GaN, pair made of a Mn dopant on a Ga site and a Sc dopant on a Ga site, charge 0, spin 2, about Cs symmetry, nucleus: Ga with 4 N at 1.93 to 1.96 Å, 3.22 Å from the atom with the most spin, mean of 2 alike
functional: r2SCAN on HSE06 geometries
remark: the isotropic part lacks core polarization; in a test radical the isotropic part was over 25% off the all-electron value
⁶⁹Ga isotropic hyperfine coupling: 22.8 MHz
Ga-69 dipolar hyperfine constant A_dip (A∥ = A_iso + 2A_dip): 1.52 MHz